| crystal | symmetry | case | functional | remark | result |
|---|---|---|---|---|---|
| V₄Mo₅ | C2/m, no. 12 | point defect Va_Mo⁰ (site 2 of 3), 36-atom supercell | r2SCAN | - | density of states within about 0.4 eV of the Fermi level 0.761 states/eV per atom |
| Fe₆CoNi₃ | P4mm, no. 99 | point defect Pt_Ni (site 3 of 3), 8.33% Pt doping | r2SCAN | - | density of states within about 0.4 eV of the Fermi level 0.708 states/eV per atom; spin polarisation near the Fermi level -64.99 %; net spin moment of the cell 82.35 μB; largest spin moment on one atom 2.984 μB |
| hollandite-type KCr₄O₈ | - | - | HSE06 | - | density of states within about 0.4 eV of the Fermi level 0.091 states/eV per atom; spin polarisation near the Fermi level 100 %; largest spin moment on one atom 2.139 μB |
| HfTiMnRh | P4mm | neutral Rh-on-Hf antisite, 32-atom cell | HSE06 | - | density of states within about 0.4 eV of the Fermi level 0.344 states/eV per atom |
| Hf₃Zr₃CN₅ | P3m1, no. 156 | - | rev-vdW-DF2 | - | density of states within about 0.4 eV of the Fermi level 0.288 states/eV per atom |
| rutile-type RuO₂ | - | point defect Pd_Ru, 1 in every 8 substituted | HSE06 | - | density of states within about 0.4 eV of the Fermi level 0.215 states/eV per atom |
| rock-salt ScS | Fm-3m | - | HSE06 | - | density of states within about 0.4 eV of the Fermi level 0.450 states/eV per atom |
| Heusler UNi₂Sn | - | - | LDA | - | density of states within about 0.4 eV of the Fermi level 1.689 states/eV per atom |
| Ni₃InSnS₂ | R3̄m, no. 166 | - | optB86b-vdW | - | density of states within about 0.4 eV of the Fermi level 0.494 states/eV per atom |
| CaSn₂P₂ | R3̄m, no. 166 | - | rev-vdW-DF2 | - | density of states within about 0.4 eV of the Fermi level 0.133 states/eV per atom |
| Ti₂NbAl₃ | Cmmm, no. 65 | point defect Ti_Nb⁰, 36-atom supercell | r2SCAN-L | - | density of states within about 0.4 eV of the Fermi level 0.708 states/eV per atom |
| LaYSbO₂ | I4mm, no. 107 | point defect C_O, 1 in every 10 substituted | HSE06 | - | density of states within about 0.4 eV of the Fermi level 0.235 states/eV per atom |
| rock-salt InAs | Fm-3m | Re substituting for In, 1 in 16 | PBEsol | doubtful | density of states within about 0.4 eV of the Fermi level 0.457 states/eV per atom |
| MgTiPt₆ | P4/mmm, no. 123 | - | SOGGA | - | density of states within about 0.4 eV of the Fermi level 0.554 states/eV per atom |
| Y₂Ir₄RhB₄ | Fmmm, no. 69 | - | LDA | - | density of states within about 0.4 eV of the Fermi level 0.282 states/eV per atom |
| Ir₃CuZn₄ | I4/mmm, no. 139 | - | WC | - | density of states within about 0.4 eV of the Fermi level 0.431 states/eV per atom |
| Mg₂Nb₁₆C₉ | C2/m, no. 12 | mid pair | HSE06 | - | density of states within about 0.4 eV of the Fermi level 0.373 states/eV per atom |
| GeSi₃C | Cm, no. 8 | point defect Va_Ge⁰ (next to 3 C and 1 Si), 40-atom supercell | OFR2 | - | density of states within about 0.4 eV of the Fermi level 0.176 states/eV per atom |
| TaPt4Zn3 | P4/mmm | - | optB88-vdW | - | density of states within about 0.4 eV of the Fermi level 0.352 states/eV per atom |
| CaRu2BGe2 | P4/mmm | - | r2SCAN-L | - | density of states within about 0.4 eV of the Fermi level 0.369 states/eV per atom |
| CoRuNi₂Si₂ | Pmn2₁, no. 31 | - | HSE06 | - | density of states within about 0.4 eV of the Fermi level 0.259 states/eV per atom; spin polarisation near the Fermi level -20.14 %; largest spin moment on one atom 1.774 μB; energy of mixing from CoNiSi and RuNiSi in the Pnma structure -158.6 meV/atom |
| HfBi2Sb | Cmc21 | - | OFR2 | - | density of states within about 0.4 eV of the Fermi level 0.501 states/eV per atom |
| Ba₃Hf₂MoO₉ | P3̄m1, no. 164 | - | r2SCAN+D3(BJ)-ATM | - | density of states within about 0.4 eV of the Fermi level 0.189 states/eV per atom; spin polarisation near the Fermi level 99.83 %; largest spin moment on one atom 1.221 μB |
| Ba₅Rh₂Au | Fmmm, no. 69 | - | HSE06 | - | density of states within about 0.4 eV of the Fermi level 0.527 states/eV per atom |
| Hf₅Zr₂C₇ | I4/mmm, no. 139 | point defect N_C (next to 2 Hf and 4 Zr), 7.14% N doping | HSE06 | - | density of states within about 0.4 eV of the Fermi level 0.100 states/eV per atom |
| NbSi3C4 | Pm | P substituting for C (site 1 of 8), 1 in 16 | LDA | - | density of states within about 0.4 eV of the Fermi level 0.213 states/eV per atom |
| K₂MgCoH₆ | P3̄, no. 147 | - | rev-vdW-DF2 | - | density of states within about 0.4 eV of the Fermi level 0.284 states/eV per atom |
| TaNi₇ | P6̄m2, no. 187 | - | r2SCAN | - | density of states within about 0.4 eV of the Fermi level 1.411 states/eV per atom |
| Mg₇PbGe₄ | Cm, no. 8 | two widely spaced dopants | HSE06 | - | density of states within about 0.4 eV of the Fermi level 0.189 states/eV per atom |
| Mg₄Pd₅Cu | P4/mmm, no. 123 | point defect Pt_Pd (next to 4 Cu, 4 Mg and 6 Pd), 1 in every 20 substituted | vdW-DF2 | - | density of states within about 0.4 eV of the Fermi level 0.328 states/eV per atom |
| Si₄C₃Ge | Pmm2, no. 25 | point defect N_C (site 2 of 2), 8.33% N doping | LAK | doubtful: the cells may differ in a second way, such as a distortion that only some of them made, so their differences needn't come from the stated change | density of states within about 0.4 eV of the Fermi level 0.080 states/eV per atom |
| LiAg₄Cu | Amm2, no. 38 | - | r2SCAN | - | density of states within about 0.4 eV of the Fermi level 0.274 states/eV per atom |